First-principles data

crystal & system & theory & remark & result \\
\hline
clean amorphous Al$_2$O$_3$ & surface Al atom (bonded to 5 O; 2.5 Å below the adsorbate-free surface's top heavy atom) beside reacted InMe3 (split into C2H6In (on O) and CH3 (on Al)), coverage 0.90 per nm² & PBEsol ΔSCF on r2SCAN+rVV10 geometries & its lab check passed, but had no case like this; one small patch, and a learned potential made the glass; its calibration, in a metal, may not carry over; other products may be lower & Al 2p3/2 BE (vs. E$_{vac}$ of the adsorbate-free surface, one-point calibration to experiment) 80.27 eV \\
uncovered (111) face of aluminum & surface Al atom (bonded to 8 Al, and to C of the adsorbate; 0.2 Å above the adsorbate-free surface's top heavy atom; one of 2 alike) beside the adsorbed product of the step Me* → CH2* + H* (earlier: Me is adsorbed alone), coverage 0.91 per nm² & r2SCAN ΔSCF on r2SCAN+rVV10 geometries & its lab check passed, but had no case like this; the product may have lower forms & Al 2p3/2 core-level binding energy relative to E$_F$ (calibrated against one experimental peak) 72.66 eV; Al 2p3/2 CLS relative to the substrate component 0.01 eV; Al 2p3/2 CLS in the initial-state approximation, relative to the substrate peak -0.11 eV; Al 2p3/2 core-level shift from the substrate line (final-state part only) 0.12 eV \\
AlN(0001) surface with three F atoms per four surface Al atoms & surface Al atom (bonded to 3 N and F; 1.8 Å below the adsorbate-free surface's top heavy atom; Al-N 1.87 to 1.93 Å, Al-F 1.91 Å) beside intact adsorbed Hf(NMe2)4, coverage 1.00 per nm² & HSE06 ΔSCF on r2SCAN+rVV10 geometries & its lab check passed, but had no case like this; the slab has an unscreened polarization field; partly dissociated, with a bond stretched by over 18%; the slab's own field lowers the top's lines by roughly 0.55 eV against the substrate's; its calibration, in a metal, may not carry over; a bond of the surface opens & Al 2p3/2 BE (vs. E$_{vac}$ of the adsorbate-free surface, one-point calibration to experiment) 80.88 eV \\
amorphous HfO2 with 6.7 F per nm² & Al atom (bonded to 3 Cl, and to F of the surface) of intact adsorbed AlCl3, coverage 0.84 per nm² & PBEsol ΔSCF on r2SCAN+rVV10 geometries & its lab check passed, but had no case like this; one small patch, and a learned potential made the glass; the surface is metastable, as it has a lower form; its calibration, in a metal, may not carry over & Al 2p3/2 BE (vs. E$_{vac}$ of the adsorbate-free surface, one-point calibration to experiment) 81.46 eV \\